According to mBEEF, PtPdBa2Te2 (Pc, No. 7) (remark: doubtful: it includes the strain energy of another functional's geometry) has an energy of mixing from BaPdTe and BaPtTe in the I41md structure of 1.436 meV/atom.